Computed values

crystal & space group & system & method & remark & result \\
\hline
ZrGaAl$_{2}$ & No. 139 & at 5 GPa & r2SCAN & - & density of states within about 0.2 eV of the Fermi energy 0.281 states/eV per atom; average v$_{F}$ 7.305 10⁵ m/s \\
wurtzite MgTe & - & -1% uniaxial strain along [11-20] & HSE06 & without LO-TO splitting & highest optical phonon frequency at Γ 266 cm⁻¹ \\
Y2InO & R-3m & - & AM05 & doubtful: it includes the strain energy of another functional's geometry & enthalpy of formation -1.64 eV atom⁻¹ \\
Nb$_{5}$Co & No. 10 & - & PBEsol & - & density of states within about 0.4 eV of the Fermi energy 0.990 states/eV per atom; largest normal-mode wavenumber at the simulation cell's Brillouin-zone center 256.8 cm⁻¹ \\